Simulation summary

formula & space group & case & theory & total magnetic moment change ΔM upon vacancy formation [μB] \\
\hline
strontium tetraborate & Pmn21 & neutral O vacancy & r2SCAN & 0.00 \\
Cu7Mn11O24 & P1 & neutral Mn vacancy & r²SCAN+U & -7 \\